With LC-ωPBE, we obtain for Sb at the Se position (SbSe) (site 2 of 5) in ordered Cd0.75Zn0.25Se0.625Te0.375 in P3m1 (1 in 15) a computed highest occupied to lowest unoccupied eigenvalue gap of 0.000 eV. With DFT-LDA, we obtain for a (010) film of Au6Ag5Sn (about 9 Å thick ({11-20} on the underlying hexagonal axes), with Pd for the outermost Ag) (remark: doubtful) a D(E) averaged from about 0.2 eV below to about 0.2 eV above E_F of 0.367 states/eV per atom. With r²SCAN+D3(BJ), we obtain for the neutral Cu interstitial (Cu_i) in ordered In0.4Ga0.6N in I-4m2 (50-atom cell, from the pure elements) a defect formation energy of 3.89 eV. Calculations on a neutral In-on-Y antisite in Y3PtAuAgIn3 in P3 (27-atom cell, from the pure elements) with PET-OMAD-S (machine-learned potential) yield a defect formation energy of 1.95 eV. With DFT (r2SCAN), we obtain for K2NaCrH6 in Fm-3m a maximum local spin moment of 3.024 Bohr magnetons. Calculations on a (110) film of Ta2WCu (about 9 Å thick, with Rh for the outermost Cu) with HISS yield a D(E) averaged from about 0.2 eV below to about 0.2 eV above E_F of 0.661 states/eV per atom. Calculations on a neutral missing Ti atom (Va_Ti) (site 3 of 5) in ordered Hf0.5Ti2.5VN2 in Pm (36-atom cell, from the pure elements) with rev-vdW-DF2 (remark: doubtful: it includes the strain energy of another functional's geometry) yield a defect formation energy of 3.88 eV. With DFT-LDA, we obtain for Sr2MgBiP in Cmc2_1 an average electron effective mass of 0.10 m₀.